Computed values

monoclinic SnNi (space group C2/m, #12), (31-1) face, no spin
functional: r2SCAN
work function: 4.5 eV

orthorhombic Ta3TiSi2 (space group Cmmm, #65), (112) face
functional: PBEsol
work function: 4.2 eV